## ZrPtSi2 [R-3m]
GGA-PBEsol results
second-order elastic constant C13: 123.3 GPa
second-order elastic constant C33: 168.5 GPa
second-order elastic constant C44: 72.18 GPa
polarization-averaged intraband plasma energy: 3.870 eV
ab-plane unscreened plasma frequency: 3.709 eV
unscreened plasma frequency along c: 4.173 eV

## trigonal magnesium gallium selenide Mg2Ga2Se5 [P-3m1, trigonal]
rev-vdW-DF2 results
second-order elastic constant C13: 15.24 GPa
second-order elastic constant C33: 58.37 GPa
second-order elastic constant C44: 12.99 GPa
Poisson's ratio from the Hill-averaged bulk and shear moduli: 0.278

## tetragonal Ti3Pt3Ge2Sn [I-4m2, tetragonal]
GGA-PBEsol results
second-order elastic constant C13: 132.0 GPa
second-order elastic constant C33: 220.3 GPa
second-order elastic constant C44: 79.17 GPa
Poisson's ratio from the Hill-averaged bulk and shear moduli: 0.327
longitudinal acoustic velocity (polycrystalline average): 4.911 km/s
shear sound speed (polycrystalline): 2.489 km/s

## trigonal scandium oxysulfide [P-3m1, trigonal]
GGA-PBEsol results
second-order elastic constant C13: 97.21 GPa
second-order elastic constant C33: 247.5 GPa
second-order elastic constant C44: 96.26 GPa
Poisson's ratio from the Hill-averaged bulk and shear moduli: 0.274
longitudinal acoustic velocity (polycrystalline average): 8.103 km/s
shear sound speed (polycrystalline): 4.518 km/s